Compound  Space group  Case  Functional  Result
ordered Hf0.25Ti0.25Zr0.5S2  C222  +3% (100) biaxial strain  PET-OMat-S (machine-learned potential)  strain energy per atom 7.914 meV/atom; average of the two in-plane principal stresses (tension taken as positive) 1.765 GPa
GaIn2PSb2  I-4m2  +1% [001] uniaxial strain  r²SCAN  strain energy per atom 0.513 meV/atom; uniaxial stress (+ tensile, − compressive) 0.545 GPa
corundum-type diindium trisulfide  -  +2% (10-10) biaxial strain  PET-OMat-S+D3(BJ) (machine-learned potential)  strain energy per atom 5.798 meV/atom; average of the two in-plane principal stresses (tension taken as positive) 2.085 GPa
ordered Hg0.25Zn0.75S0.75Te0.25  Cm  -0.75% [001] uniaxial strain  Stillinger-Weber (force field)  strain energy per atom 0.328 meV/atom; uniaxial stress (+ tensile, − compressive) -0.601 GPa